According to LDA, orthorhombic CoNiB2 (space group No. 31) has a density of states within about 0.2 eV of the Fermi level of 0.468 states/eV per atom.
According to PBE, Cr3AlB4 (space group Pmmm) has a density of states within about 0.2 eV of the Fermi level of 0.474 states/eV per atom.
According to PBE, hexagonal TaPdGe (space group No. 189) has a density of states within about 0.2 eV of the Fermi level of 0.821 states/eV per atom.
At the PBEsol level, tetragonal Fe2Mn (space group No. 139) (-4.5% uniaxial strain along [110]) (remark: doubtful) shows a density of states within about 0.2 eV of the Fermi level of 1.073 states/eV per atom, a mean Fermi velocity of 3.229 10⁵ m/s, a spin polarisation near the Fermi level of -8.43 %, a largest spin moment on one atom of 1.596 μB, an energy relative to the unstrained cell of 10.31 meV/atom and a uniaxial stress, positive in tension of -6.605 GPa.
According to MS2, cubic In2LiGe (space group No. 216) (remark: doubtful) has a density of states within about 0.2 eV of the Fermi level of 0.538 states/eV per atom and a mean Fermi velocity of 7.940 10⁵ m/s.
According to LDA, tetragonal PbCdSe2 (space group No. 99) has a density of states within about 0.2 eV of the Fermi level of 0.192 states/eV per atom and a mean Fermi velocity of 4.827 10⁵ m/s.
At the PBE level, orthorhombic RuCuAl2 (space group No. 67) shows a density of states within about 0.2 eV of the Fermi level of 0.491 states/eV per atom.
At the PBE level, Co2NiSi6 (space group P-3m1) (-2.4% biaxial strain in the (0001) plane) shows a density of states within about 0.2 eV of the Fermi level of 0.255 states/eV per atom and a mean in-plane stress, positive in tension of -7.612 GPa.
According to optB88-vdW, orthorhombic PtPdGe2 (space group No. 31) (at 5 GPa) has a density of states within about 0.2 eV of the Fermi level of 0.264 states/eV per atom.
At the PBEsol level, tetragonal SnPbGe2 (space group No. 115) (remark: doubtful) shows a density of states within about 0.2 eV of the Fermi level of 0.112 states/eV per atom.
According to LDA, tetragonal V3PdCu3Mg (space group No. 99) (+2.4% biaxial strain in the (001) plane) (remark: doubtful: the average over energy may be far from the value at the Fermi level itself, and can even change the other way) has a density of states within about 0.2 eV of the Fermi level of 0.626 states/eV per atom.
At the r²SCAN level, orthorhombic Ag2CuSn (space group No. 31) (at 12 GPa) shows a density of states within about 0.2 eV of the Fermi level of 0.219 states/eV per atom.
According to LDA, SiC (space group Pmma) has a density of states within about 0.2 eV of the Fermi level of 0.209 states/eV per atom and a mean Fermi velocity of 7.688 10⁵ m/s.
According to LDA, trigonal VS2 (space group No. 164) has a density of states within about 0.2 eV of the Fermi level of 0.655 states/eV per atom and a mean Fermi velocity of 3.585 10⁵ m/s.
At the PBEsol level, Mo7Ag (space group C2/m) shows a density of states within about 0.2 eV of the Fermi level of 0.688 states/eV per atom.
At the PBEsol level, cubic TiMoCo4 (space group No. 216) shows a density of states within about 0.2 eV of the Fermi level of 1.723 states/eV per atom.